DFT results

| crystal | system | functional | remark | initial-state part of the Ge 2p shift (relative to the mean line inside the Si0.5Ge0.5 without the defect) [eV] | final-state (screening) part of the Ge 2p shift (relative to the mean line inside the Si0.5Ge0.5 without the defect) [eV] |
|---|---|---|---|---|---|
| pseudomorphic Si0.5Ge0.5 on Si(001) | Ge atom (bonded to 3 Si at 2.38 to 2.42 Å and 1 Ge at 2.43 Å; 3.8 Å from the defect's centre; 0.7 Å into the Si0.5Ge0.5 from the interface) at a Ge vacancy (charge -1; spin moment 1 μB; 3.5 Å into the Si0.5Ge0.5 from the interface) in a stack | PBEsol ΔSCF on HSE06 geometries | atoms' shifts narrowly missed their lab check; one small model of the interface | -0.27 | -0.05 |